Computed values

Calculations on MnNiAs (Pnma) with DFT-r2SCAN yield a bulk modulus of 126 GPa.
With DFT-r2SCAN, we obtain for Na₂FeN₂ (Ibam) a bulk modulus of 66 GPa.
Calculations on Be₃B₂O₆ (Cm) with DFT-r2SCAN yield a bulk modulus of 206 GPa.
Calculations on LiAlTiO₄ (Pmc2₁) with r2SCAN+rVV10 yield a bulk modulus of 181 GPa.
With DFT-PBE, we obtain for TmPd4In3 (R-3m) a bulk modulus of 111 GPa.
Calculations on UCo₃ (Pm3̄m) with DFT-r2SCAN yield a bulk modulus of 180 GPa.
Calculations on TlCaCl₃ (thallium calcium chloride) (Pm3̄m) with DFT-r2SCAN yield a bulk modulus of 29 GPa.
Calculations on V₅C₃H₂ (R3̄m) with DFT-r2SCAN yield a bulk modulus of 250 GPa.
With DFT-r2SCAN, we obtain for AgTaB2O6 (Pmn21) a bulk modulus of 42 GPa.
Calculations on SrMgAu (Pnma) with DFT-PBE yield a bulk modulus of 40 GPa.
With r2SCAN+rVV10, we obtain for Ti₂CF₂ MXene a bulk modulus of 87 GPa.
Calculations on Cs₂CdNiF₆ (Fm3̄m) with r2SCAN+U yield a bulk modulus of 74 GPa.